Calculated properties

Compound  System  Functional  Remark  Expansion (+) or contraction (−) of the 1–2 cation layer spacing relative to bulk (numbering starts at the outermost layer, both faces averaged) [%]  Expansion (+) or contraction (−) of the 2–3 cation layer spacing relative to bulk (numbering starts at the outermost layer, both faces averaged) [%]  Expansion (+) or contraction (−) of the 3–4 cation layer spacing relative to bulk (numbering starts at the outermost layer, both faces averaged) [%]  Expansion (+) or contraction (−) of the 4–5 cation layer spacing relative to bulk (numbering starts at the outermost layer, both faces averaged) [%]
Pca2_1 ZrO2 (110) slab in vacuum (8 cation layers)  polar axis c, with 3 NH3 taken up on each face per 37 Å² cell  r2SCAN+rVV10  not checked against measurements  -6.1  2.2  -1.6  0.9
unsupported 8-cation-layer Hf0.5Zr0.5O2 (011) slab cleaved from the monoclinic P21/c phase  Hf and Zr in alternate planes, 1×2 cell, bare  r2SCAN+rVV10  this method missed its lab check  -17.4  6.1  -3.5  1.7
unsupported 8-cation-layer HfO2 (110) slab cleaved from the monoclinic P21/c phase  with 1 × (O replaced by 2 F) on each face per 38 Å² cell  r2SCAN+rVV10  not checked against measurements  -6.9  2.9  -1.6  1.1